crystal & system & functional & remark & result \\
\hline
gaseous RuClBr & name: bromochlororuthenium & G0W0@ωB97X-D3(BJ)//ωB97X-D3(BJ) & not checked against measurements & electron binding energy of occupied level 1, numbered downward from the highest with degenerate levels taken together 10.0 eV; electron binding energy of occupied level 2, numbered downward from the highest with degenerate levels taken together 10.3 eV; electron binding energy of occupied level 3, numbered downward from the highest with degenerate levels taken together 10.4 eV; electron binding energy of occupied level 4, numbered downward from the highest with degenerate levels taken together 10.9 eV; electron binding energy of occupied level 5, numbered downward from the highest with degenerate levels taken together 11.6 eV; electron binding energy of occupied level 6, numbered downward from the highest with degenerate levels taken together 11.8 eV \\
gaseous Te(iPr)F & name: fluoro(isopropyl)tellurium & G0W0@ωB97X-D3(BJ)//ωB97X-D3(BJ) & - & electron binding energy of occupied level 1, numbered downward from the highest with degenerate levels taken together 8.2 eV \\
gaseous SF4Cl & name: chlorotetrafluorosulfur & G0W0@ωB97X-D3(BJ)//ωB97X-D3(BJ) & not checked against measurements & electron binding energy of occupied level 1, numbered downward from the highest with degenerate levels taken together 11.0 eV; electron binding energy of occupied level 2, numbered downward from the highest with degenerate levels taken together 12.5 eV; electron binding energy of occupied level 3, numbered downward from the highest with degenerate levels taken together 12.9 eV; electron binding energy of occupied level 4, numbered downward from the highest with degenerate levels taken together 14.3 eV; electron binding energy of occupied level 5, numbered downward from the highest with degenerate levels taken together 15.1 eV; electron binding energy of occupied level 6, numbered downward from the highest with degenerate levels taken together 15.8 eV \\
gaseous SiH2Ph & name: dihydrido(phenyl)silicon & G0W0@ωB97X-D3(BJ)//ωB97X-D3(BJ) & not checked against measurements & electron binding energy of occupied level 1, numbered downward from the highest with degenerate levels taken together 7.8 eV; electron binding energy of occupied level 2, numbered downward from the highest with degenerate levels taken together 9.4 eV; electron binding energy of occupied level 3, numbered downward from the highest with degenerate levels taken together 9.9 eV; electron binding energy of occupied level 4, numbered downward from the highest with degenerate levels taken together 11.4 eV; electron binding energy of occupied level 5, numbered downward from the highest with degenerate levels taken together 12.3 eV; electron binding energy of occupied level 6, numbered downward from the highest with degenerate levels taken together 12.4 eV \\
gaseous VS & name: vanadium monosulfide & G0W0@ωB97X-D3(BJ)//ωB97X-D3(BJ) & not checked against measurements & electron binding energy of occupied level 1, numbered downward from the highest with degenerate levels taken together 7.8 eV; electron binding energy of occupied level 2, numbered downward from the highest with degenerate levels taken together 8.3 eV; electron binding energy of occupied level 3, numbered downward from the highest with degenerate levels taken together 8.8 eV; electron binding energy of occupied level 4, numbered downward from the highest with degenerate levels taken together 8.9 eV; electron binding energy of occupied level 5, numbered downward from the highest with degenerate levels taken together 9.5 eV; electron binding energy of occupied level 6, numbered downward from the highest with degenerate levels taken together 9.9 eV \\
gaseous AlPhCl & name: chloro(phenyl)aluminium & G0W0@ωB97X-D3(BJ)//ωB97X-D3(BJ) & not checked against measurements & electron binding energy of occupied level 1, numbered downward from the highest with degenerate levels taken together 8.1 eV; electron binding energy of occupied level 2, numbered downward from the highest with degenerate levels taken together 9.4 eV; electron binding energy of occupied level 3, numbered downward from the highest with degenerate levels taken together 10.7 eV; electron binding energy of occupied level 4, numbered downward from the highest with degenerate levels taken together 11.2 eV; electron binding energy of occupied level 5, numbered downward from the highest with degenerate levels taken together 11.9 eV; electron binding energy of occupied level 6, numbered downward from the highest with degenerate levels taken together 12.3 eV \\
gaseous WOF & name: fluorooxotungsten & G0W0@ωB97X-D3(BJ)//ωB97X-D3(BJ) & not checked against measurements & electron binding energy of occupied level 1, numbered downward from the highest with degenerate levels taken together 9.5 eV; electron binding energy of occupied level 2, numbered downward from the highest with degenerate levels taken together 9.7 eV; electron binding energy of occupied level 3, numbered downward from the highest with degenerate levels taken together 9.9 eV; electron binding energy of occupied level 4, numbered downward from the highest with degenerate levels taken together 12.8 eV; electron binding energy of occupied level 5, numbered downward from the highest with degenerate levels taken together 13.1 eV; electron binding energy of occupied level 6, numbered downward from the highest with degenerate levels taken together 13.1 eV \\
gaseous BMeEt & name: ethyl(methyl)boron & G0W0@ωB97X-D3(BJ)//ωB97X-D3(BJ) & not checked against measurements & electron binding energy of occupied level 1, numbered downward from the highest with degenerate levels taken together 7.4 eV; electron binding energy of occupied level 2, numbered downward from the highest with degenerate levels taken together 11.5 eV; electron binding energy of occupied level 3, numbered downward from the highest with degenerate levels taken together 11.7 eV; electron binding energy of occupied level 4, numbered downward from the highest with degenerate levels taken together 12.7 eV; electron binding energy of occupied level 5, numbered downward from the highest with degenerate levels taken together 12.9 eV; electron binding energy of occupied level 6, numbered downward from the highest with degenerate levels taken together 14.1 eV \\
gaseous CdI2 & name: cadmium diiodide & G0W0@ωB97X-D3(BJ)//ωB97X-D3(BJ) & - & electron binding energy of occupied level 1, numbered downward from the highest with degenerate levels taken together 9.8 eV \\
gaseous TaOBr & name: bromooxotantalum & G0W0@ωB97X-D3(BJ)//ωB97X-D3(BJ) & not checked against measurements; a ground state's spin is unsure & electron binding energy of occupied level 1, numbered downward from the highest with degenerate levels taken together 8.1 eV; electron binding energy of occupied level 2, numbered downward from the highest with degenerate levels taken together 8.5 eV; electron binding energy of occupied level 3, numbered downward from the highest with degenerate levels taken together 11.0 eV; electron binding energy of occupied level 4, numbered downward from the highest with degenerate levels taken together 11.2 eV; electron binding energy of occupied level 5, numbered downward from the highest with degenerate levels taken together 11.5 eV; electron binding energy of occupied level 6, numbered downward from the highest with degenerate levels taken together 12.1 eV \\
gaseous Si(OH)(OtBu)2 & name: bis(tert-butoxo)(hydroxo)silicon & G0W0@ωB97X-D3(BJ)//ωB97X-D3(BJ) & not checked against measurements & electron binding energy of occupied level 1, numbered downward from the highest with degenerate levels taken together 7.6 eV; electron binding energy of occupied level 2, numbered downward from the highest with degenerate levels taken together 10.4 eV; electron binding energy of occupied level 3, numbered downward from the highest with degenerate levels taken together 10.7 eV; electron binding energy of occupied level 4, numbered downward from the highest with degenerate levels taken together 11.0 eV; electron binding energy of occupied level 5, numbered downward from the highest with degenerate levels taken together 11.2 eV; electron binding energy of occupied level 6, numbered downward from the highest with degenerate levels taken together 12.2 eV \\
gaseous MgCl & name: magnesium monochloride & G0W0@ωB97X-D3(BJ)//ωB97X-D3(BJ) & not checked against measurements & electron binding energy of occupied level 1, numbered downward from the highest with degenerate levels taken together 8.0 eV; electron binding energy of occupied level 2, numbered downward from the highest with degenerate levels taken together 11.1 eV; electron binding energy of occupied level 3, numbered downward from the highest with degenerate levels taken together 12.0 eV; electron binding energy of occupied level 4, numbered downward from the highest with degenerate levels taken together 12.4 eV; electron binding energy of occupied level 5, numbered downward from the highest with degenerate levels taken together 23.6 eV \\